With transition-state theory with Eckart tunneling on PW6B95-D3(BJ)//ωB97X-D3(BJ), we obtain for the gas-phase oxidative addition Rh(Me-amd)(CO)2 + Cl2 → Rh(Me-amd)Cl2(CO)2 (Me-amd: N,N'-dimethylacetamidinate) (remark: the same calculation in ωB97M-V missed its lab check on rates; spin-contaminated; may be far slower at low pressure) a log10 of the rate constant in cm³ molecule⁻¹ s⁻¹ (100 °C, high-pressure limit) of -17.4, a log10 of the rate constant in cm³ molecule⁻¹ s⁻¹ (200 °C, high-pressure limit) of -16.6, a log10 of the rate constant in cm³ molecule⁻¹ s⁻¹ (300 °C, high-pressure limit) of -16.0 and a log10 of the rate constant in cm³ molecule⁻¹ s⁻¹ (400 °C, high-pressure limit) of -15.6.

Calculations on a complex of Ga substituting for Al and a Cu interstitial in alpha-aluminum oxide in R3̄c (charge 0, spin 1/2, about C3 symmetry, nucleus: O with 4 Al at 1.81 to 1.99 Å, 4.33 Å from the atom with the most spin, mean of 3 alike) with PBEsol on HSE06 geometries (remark: this charge is never the stable one) yield an isotropic ¹⁷O hyperfine coupling a of -10.1 MHz, an axial ¹⁷O hyperfine coupling b (A∥ = a + 2b) of -0.79 MHz and a net spin on the atom (in its Voronoi cell) of 0.006 electrons.

With r²SCAN molecular dynamics, we obtain for one impact of a neutral 50 eV Kr atom on (100)-oriented Si slab with a 2×1 reconstruction and every dimer atom singly terminated by Cl (θi = 0°, b = 1.91 Å from Si at −1.2 Å and 0.14 Å from Si at −2.5 Å relative to the top, T_slab = 0 K, depth positive below the host's top atom and negative above) (remark: one trajectory, not a mean) a distance from the projectile to its nearest atom (at 38 fs) of 2.81 Å, a distance from the projectile to its nearest atom (at 44.3 fs) of 2.41 Å, a distance from the projectile to its nearest atom (at 58.2 fs) of 1.63 Å, a distance from the projectile to its nearest atom (at 117 fs) of 3.09 Å, a distance from the projectile to its nearest atom (at 316.2 fs) of 2.75 Å and a distance from the projectile to its nearest atom (at 583.2 fs) of 2.51 Å.

With HSE06 ΔSCF on r²SCAN+rVV10 geometries, we obtain for a surface Si atom (bonded to 2 Si and Ge, and to O of the adsorbate; 0.7 Å below the adsorbate-free surface's top heavy atom) beside intact adsorbed iPrOH on bare Si0.5Ge0.5(100), with buckled dimers (p(2×2)) (coverage 0.82 per nm²) (remark: one random arrangement of the alloy) a core-level Si 2p3/2 binding energy (from the vacuum level of the adsorbate-free surface, calibrated to one measured line) of 105.12 eV and a core-level Si 2p3/2 binding-energy shift (relative to the substrate's own line) of 0.89 eV.

Calculations on F diffusion in bulk Ir with RPBE (remark: the same calculation in r2SCAN missed its lab check) yield a migration barrier of the pair of substitutional F and a vacancy on Ir sites of 2.50 eV and a migration barrier of the interstitial F of 1.27 eV.

With PBEsol, we obtain for the band of the antisymmetric Si-O stretch of O bonded to two Si and Y (one mode per cell) at the reacting site before the step Y-O-H* + HfCl4 → Y-O-HfCl3* + HCl (earlier: YCp3 binds at O-H and loses Cp as CpH, then H2O replaces the grafted group's Cp with OH, releasing CpH (twice)) on α-cristobalite SiO₂(101) with a single-silanol density of 4.9 nm⁻² (1.6 nm² per periodic cell) (remark: one OH had gained or lost an atom beforehand, which the equation doesn't show) a mean length of the stretching bonds of 1.647 Å.

Calculations on I transfer to the surface (SiH₂I₂* → SiH₂I* + I*) on the Si-terminated TaSi₂(101̄2) slab with a preadsorbed Cl layer of 9.2 atoms nm⁻² (slab cell with a surface area of 1.53 nm²) with harmonic transition-state theory on optB88-vdW//rev-vdW-DF2 (remark: the same calculation in rev-vdW-DF2 missed its lab check on clean surfaces' barriers; the surface itself rearranges; the layer rearranges into a lower form than its reference; it may split as it lands; the layer has a lower arrangement that the search missed; the barrier may be too high, as the path starts above the reactants' lowest state; counts from the reactant's rearranged layer; the top may be too high, as its layer is in a higher form than the reactant's; may include a further rebuilding of the surface; the layer is metastable; DFT didn't follow the whole path) yield a log10 of the forward rate constant in s⁻¹ (200 °C) of -14.8, a log10 of the forward rate constant in s⁻¹ (300 °C) of -10.2 and a log10 of the forward rate constant in s⁻¹ (400 °C) of -7.0.

With LAK on r²SCAN geometries, we obtain for an O atom (bonded to 2 In and 2 Zn; 2.62 Å from the defect) at an O vacancy with one H 3.0 Å away (charge -1; as H on metal; the missing O was bonded to 1 In and 3 Zn; the metals nearest to the vacant site are Zn at 1.4 Å, Zn at 1.5 Å, In at 2.1 Å, Zn at 2.5 Å and Zn at 3.2 Å) in amorphous oxide of In and Zn in the atomic ratio 1:3 (remark: such values missed their lab check; a learned potential made the glass; it may ionize in a larger cell; metals trap two of the electrons, and in HSE06 such forms are almost never as stable as charge +1) a quadrupole coupling C_Q of ¹⁷O of 3.57 MHz.

Calculations on the reaction Si-O + CH3OH → Si-OCH3 + H-O of one molecule with one Si-O bond in Si₂N₂O (amorphous) (scission of a representative 1.64 Å bond, with 1 O and 3 N around the attacked silicon and 2 Si subtending 114° at the leaving oxygen) with rev-vdW-DF2 on r²SCAN+rVV10 geometries (remark: barely checked against measurements; a learned potential made the glass; probably about 0.2 eV too low, to judge by coupled cluster on molecules; the attacked bond doesn't fully break; a higher saddle may lie on the way) yield a transition-state energy (relative to the free gas and the empty glass) of 3.38 eV.

Calculations on a Si atom (in C4H13N2Si; bonded to H and 2 N, and to N of the surface) of the adsorbed product of the step N-H* + SiH(NMe2)3 → N-SiH(NMe2)2* + HNMe2 on NH/TiN(111) (1 ML, bulk-continuation N sites) (adsorbate coverage of 1.08 per nm²) with r²SCAN ΔSCF on r²SCAN+rVV10 geometries (remark: not checked against measurements; an idealized termination; the product may have lower forms; the hole is probably overscreened in this small cell) yield a core-level Si 2p3/2 binding-energy shift (relative to Si bonded to H and 3 N in gaseous SiH(NMe2)3, after adding the adsorbate-free surface's work function) of -2.19 eV and a final-state (screening) part of the Si 2p3/2 shift (relative to Si bonded to H and 3 N in gaseous SiH(NMe2)3, after adding the adsorbate-free surface's work function) of -1.90 eV.

Calculations on a Si vacancy near the interface of nitrided SiO2 on the polar faces of 4H-SiC (3.2 Å into the 4H-SiC from interface 1, the Si face, (0001), of 4H-SiC against nitrided SiO2, at a site bonded to 4 C) with TASK (remark: one site in one model; the same calculation in HSE06 missed its lab check) yield a transition level above valence band of 4H-SiC (-2/-3) of 2.40 eV and a transition level above valence band of 4H-SiC (-3/-4) of 2.92 eV.

With r²SCAN on r²SCAN+rVV10 geometries, we obtain for an O atom (in CH2O; bonded to C, and to 2 Rh of the surface) of the adsorbed product of the step OMe* → H2C=O* + H* (earlier: OMe is adsorbed alone) on clean Rh(111) (adsorbate coverage of 1.01 per nm²) (remark: the product may have lower forms) a Bader charge of O (ground state) of -0.99 e, a Bader charge of O (with the core hole, counting its charge) of -0.70 e and an adsorbate's gain of Bader electrons with the core hole (which overstates the charge transfer) of 0.77.